First-principles data

When layered perovskite K2SrTa2O7 is calculated with DFT-r2SCAN, the net spin moment is 0.00 Bohr magnetons per atom.
When monoclinic Li7CuO5(O2)3 in Cm is calculated with DFT-PBE, the net spin moment is 0.05 Bohr magnetons per atom.
When tetragonal RbK5O3 in P4/nmm is calculated with DFT-PBEsol, the net spin moment is 0.00 Bohr magnetons per atom.
When Zr2CBr2 in R-3m is calculated with r2SCAN+rVV10, the net spin moment is 0.00 Bohr magnetons per atom.
When Cd(OH)2·H2O in Cmc21 is calculated with r2SCAN+D3, the net spin moment is 0.00 Bohr magnetons per atom.
We ran DFT-r2SCAN on rhombohedral La2Pd3Zn14 in R-3m and found that its net spin moment is 0.00 Bohr magnetons per atom.
When Bi-IV in Cmce is calculated with r2SCAN+rVV10, the net spin moment is 0.00 Bohr magnetons per atom.
We ran r2SCAN+rVV10 on ZrOTe in Cmcm and found that its net spin moment is 0.00 Bohr magnetons per atom.
We ran DFT-r2SCAN on skutterudite Co2Ge3Te3 and found that its net spin moment is 0.00 Bohr magnetons per atom.
When Li3Ni2Ga3 in Pn-3m is calculated with DFT-r2SCAN, the net spin moment is 0.00 Bohr magnetons per atom.
We ran DFT-r2SCAN on orthorhombic TiIn2 in Pbam and found that its net spin moment is 0.00 Bohr magnetons per atom.
When Li2Ni6B in Fm-3m is calculated with DFT-PBE, the net spin moment is 0.18 Bohr magnetons per atom.
We ran DFT-PBE on orthorhombic ScMg2NiAl2 in Cmcm and found that its net spin moment is 0.00 Bohr magnetons per atom.
When Cs4CoO2Te in I41/amd is calculated with DFT-r2SCAN, the net spin moment is 0.00 Bohr magnetons per atom.
We ran DFT-r2SCAN on monoclinic CaZn2F6 in C2/m and found that its net spin moment is 0.00 Bohr magnetons per atom.
We ran DFT-r2SCAN on tetragonal Na2PbI4 in I4/mmm and found that its net spin moment is 0.00 Bohr magnetons per atom.
We ran DFT-r2SCAN on KPdRhF6 in P4mm and found that its net spin moment is 0.00 Bohr magnetons per atom.
When cubic Ti3Rh in Pm-3n is calculated with DFT-PBE, the net spin moment is 0.00 Bohr magnetons per atom.
When orthorhombic SnSO4 in C2221 is calculated with DFT-PBE, the net spin moment is 0.00 Bohr magnetons per atom.
We ran HSE06+D3 on tetragonal BaPbI2Cl2 in P-4m2 and found that its net spin moment is 0.00 Bohr magnetons per atom.
When cubic KRuWO6 in F-43m is calculated with DFT-r2SCAN, the net spin moment is 0.00 Bohr magnetons per atom.
When Bi2OS2 in P4/nmm is calculated with DFT-PBE, the net spin moment is 0.00 Bohr magnetons per atom.
We ran HSE06+D3 on orthorhombic WICl2 in Amm2 and found that its net spin moment is 0.00 Bohr magnetons per atom.
When Ba2BeH6 in P3m1 is calculated with DFT-r2SCAN, the net spin moment is 0.00 Bohr magnetons per atom.
We ran DFT-r2SCAN on tetragonal KReO4 in I41/a and found that its net spin moment is 0.00 Bohr magnetons per atom.
When rhombohedral MgPb5 in R-3 is calculated with DFT-r2SCAN, the net spin moment is 0.00 Bohr magnetons per atom.
When LaI in P-6m2 is calculated with r2SCAN+rVV10, the net spin moment is 0.00 Bohr magnetons per atom.
When orthorhombic Ni(CN)2 in Cmcm is calculated with r2SCAN+rVV10, the net spin moment is 0.00 Bohr magnetons per atom.
We ran DFT-r2SCAN on triclinic Hf12Zr3N2 in P-1 and found that its net spin moment is 0.00 Bohr magnetons per atom.
When orthorhombic Sc2Ir3Si2 in Pbam is calculated with DFT-r2SCAN, the net spin moment is 0.00 Bohr magnetons per atom.
When rhombohedral Ca3Mn2N2F4 in R-3m is calculated with DFT-r2SCAN, the net spin moment is 0.00 Bohr magnetons per atom.
When hexagonal LiPbLuF6 in P-6 is calculated with DFT-HSE06, the net spin moment is 0.00 Bohr magnetons per atom.